Calculated properties

- Si–Si bond rupture in aqueous medium with OH⁻ as the etching species (silicon represented by the cluster SiF3–Si(SiH3)3), associative attack at 1 molar etchant, with 3 more water molecules included explicitly: LC-ωPBE-D3(BJ)/SMD//B3LYP-D4 (remark: this method missed its lab check; in ωB97M-V/SMD it lies below a neighboring minimum, so is no barrier from that side) Gibbs free energy change at 25 °C from the isolated reactants to the third transition state (transfer of hydrogen) -23.4 kJ/mol
- chlorine-covered silicon (001) 2×1 surface, reaction P(SiH3)3(g) + Cl* → P(SiH3)2* + SiH3Cl(g) (exchange with a surface group; the two bonds swap partners) at a surface Ge atom next to Si, 2.36 nm² slab cell: transition-state theory on RPBE//r2SCAN+rVV10 (remark: not checked against measurements) log10 r (r in s⁻¹ per free site), from the gas phase at 1 Torr and 400 °C -21.5, log10 r (r in s⁻¹ per free site), from the gas phase at 1 Torr and 600 °C -16.8, log10 r (r in s⁻¹ per free site), from the gas phase at 1 Torr and 800 °C -13.9, log10 r (r in s⁻¹ per free site), from the gas phase at 1 Torr and 1000 °C -11.8
- amorphous In-Ga-Zn-O (In:Ga:Zn = 2:1:1), O atom (bonded to 2 In and 1 Zn; to 2 In and 2 Zn without the defect; 3.30 Å from the defect) at an O vacancy holding one H (charge -1; as H on metal; the missing O was bonded to 4 In; nearest metals In at 1.9 Å, In at 2.4 Å, In at 2.7 Å, In at 2.9 Å and In at 3.5 Å): DFT (r2SCAN) (remark: not checked against measurements; a learned potential made the glass; it may ionize in a larger cell; metals trap two of the electrons, and in HSE06 such forms are almost never as stable as charge +1; without the cell's charged background, about 0.2 eV higher per unit of positive charge; with the core hole its sign may differ) O 1s BE shift (initial state only) vs. mean O BE of the defect-free film -0.15 eV, initial-state oxygen 1s core-electron binding energy minus that of the same atom without the defect -0.34 eV
- fcc Cu Σ5 (310)[001] symmetric tilt grain boundary with Co segregant, occupying Cu lattice sites, 1.24 solutes per nm²: DFT (PBEsol) cobalt solute magnetic moment 1.62 Bohr magnetons
- the reaction MoO2Cl2* → MoO2Cl* + Cl* on Mo(321): r2SCAN+rVV10//rev-vdW-DF2 (remark: the same calculation in rev-vdW-DF2 missed its lab check; it probably has a faster way to split; no saddle, as the path falls straight to the products) barrier along the proposed path, relative to the adsorbed reactant 0.18 eV, E_max(proposed path) − E(gas-phase reactant) -6.64 eV
- the gas-phase ion-pair formation e⁻ + ScH(OMe)2 → Sc(OMe)2⁺ + H⁻ + e⁻: PBE0-D3(BJ)//ωB97X-D3(BJ) (remark: not checked against measurements) Eth (thermochemical, 0 K) 8.03 eV
- the reaction Si3H8* → SiH3SiHSiH3* + H* on Ru/Si-terminated CsCl-type RuSi(110): RPBE//rev-vdW-DF2 (remark: not checked against measurements; an adsorbate has partly split; a bond is so stretched that an adsorbate may be little more than its pieces) reaction energy for separately adsorbed reactants and products 0.39 eV
- gaseous AsMe, name: methylarsenic: ωB97M-V//ωB97X-D3(BJ) IP_ad 8.46 eV